Task: estimate the r²SCAN result for Mg<sub>3</sub>La<sub>4</sub> (Cmmm).
Answer: cell length a 6.177 Å, lattice constant b 10.69 Å and c 6.820 Å